Computed values

* RuPtAl2 (P4/mmm), Pd substituting for Pt, 1 in 8: optPBE-vdW (remark: doubtful: it includes the strain energy of another functional's geometry) substitutional energy 0.4 eV
* chalcopyrite CuGaS2 (I-42d), C substituting for S (C_S), 1/16 substitution: DFT-HSE06 (remark: doubtful: it includes the strain energy of another functional's geometry) substitutional energy 4.8 eV
* KICl2 (P63/mmc), rubidium replacing potassium, 1-in-8 replacement: PET-OMAD-S (machine-learned potential) substitutional energy -0.1 eV
* epsilon-InSe, Cu substituting for In (Cu_In) (site 2 of 2), 1/16 substitution: DFT-HSE06 (remark: doubtful: it includes the strain energy of another functional's geometry) substitutional energy 2.0 eV
* orthorhombic KGa3 (F222), Ge substituting for Ga (Ge_Ga) (4-fold site), 1/18 substitution: DFT-r2SCAN substitutional energy 0.7 eV
* Fe5Ga (C2/m), In substituting for Ga, 1 in 4: DFT-r2SCAN substitutional energy 1.2 eV
* tetragonal NbRh (P4/mmm), Mn substituting for Nb (Mn_Nb), 1/16 substitution: N12 (remark: doubtful: it includes the strain energy of another functional's geometry) substitutional energy 0.2 eV
* rhombohedral Hf2Zr2WC5 (R3m), Na substituting for Hf (Na_Hf) (site 2 of 2), 1/6 substitution: DFT-HSE06 substitutional energy 7.9 eV